Calculated properties

| formula | symmetry | system | functional | remark | result |
|---|---|---|---|---|---|
| indium arsenate (InAsO4) | Cmcm, No. 63 | ion: H, by: interstitial, directions: 1 | a learned potential (on structures that it relaxed and DFT didn't) | - | lowest barrier to long-range interstitial H migration from a machine-learned interatomic potential 0.26 eV |
| Sn2PtTe | P-3m1, No. 164 | - | r2SCAN+rVV10 | - | magnetization M 0.00 μB per atom |
| Li3Ti3Ta5Ir8Si8 | Amm2 | - | an optimally tuned hybrid (PBE-based, with a spin-orbit correction) | - | calculated Eg^dir − Eg (optimally tuned hybrid) 0.22 eV |
| Cr3Al7Te14 | P3, No. 143 | (0001) slab | r2SCAN+rVV10 | - | surface energy per unit area 0.14 J/m² |
| Hf2ON2 | C2/c | (10-1) surface | r2SCAN | - | surface energy per unit area 1.74 J/m² |
| Zr2Sc6Mg3Te14Se2 | R3m, No. 160 | Cu interstitial defect (Cu_i) | r2SCAN+rVV10 | in a cell of 27 atoms | ΔV_rel(Cu_i) -2.6 Å^3 |
| Nb3Ba4F23 | Cc, No. 9 | - | r2SCAN | - | enthalpy of formation -3.78 eV per atom |
| Pt6NiCoMn8 | Ama2, No. 40 | - | r2SCAN | the magnetic order is undecided | magnetization M 0.02 μB per atom |
| ScClF2 | Pmmn, No. 59 | - | HSE06+D3 | - | calculated bandgap 5.88 eV |
| BaLa9Ge2S8 | R-3m | - | r2SCAN | - | surface energy γ of the lowest-energy face in its most stable termination 0.60 J/m²; work function of the most stable termination of the lowest-energy surface 2.00 eV |
| NaNi2AlO6 | Pnma | - | r2SCAN+U+rVV10 | - | enthalpy of formation -1.59 eV per atom |
| Zn3Ni2Hf | P6/mmm, No. 191 | - | r2SCAN | - | shear modulus 71 GPa; tensile modulus 185 GPa |
| Cd2HgSrGeS6 | Cc, No. 9 | - | HSE06 | - | calculated bandgap 2.83 eV |
| Ir2SrO6 | P-31m, No. 162 | - | r2SCAN, with HSE06's ε∞ | - | highest Γ-point phonon frequency including LO–TO splitting 671 cm^-1 |
| CoRh2Cd | Fm-3m | - | r2SCAN | - | largest site-resolved magnetic moment 2.43 μB; spontaneous magnetization 0.75 T; Fermi-level spin polarization magnitude 82 %; energy of the lowest non-ferromagnetic order relative to the ferromagnetic state 206 meV per magnetic atom |
| Na2BiNbO6 | R3 | interstitial Cu | r2SCAN | - | binding energy (BE) of one additional Cu atom 0.14 eV; ΔV_rel(Cu_i) 20.1 Å^3; net spin moment change of the simulation cell after inserting one copper atom 1 μB |
| KBa3SbTe2 | Cc | - | r2SCAN+rVV10 | - | volume per atom 40.4 Å^3/atom |
| CoNiAs | Amm2 | - | r2SCAN | - | magnetization M 0.00 μB per atom |
| CoGa2 | Fddd | - | r2SCAN | - | magnetization M 0.33 μB per atom |
| Bi3NiY2LaSrS | R3m, No. 160 | - | r2SCAN+rVV10 | - | magnetization M 0.00 μB per atom |
| ZrMo2N4 | Pnnm | - | r2SCAN | - | volume per atom 11.4 Å^3/atom |
| Al2Zn3MgAgLiO8 | P1, No. 1 | - | HSE06 | - | calculated bandgap 2.76 eV |
| Hf2GeAs | P63/mmc, No. 194 | - | r2SCAN | - | compression modulus 126 GPa |
| ZnCu10NiGe4 | P21/m, No. 11 | (2 0 -1) slab, nonmagnetic calculation | r2SCAN | - | surface energy per unit area 1.01 J/m² |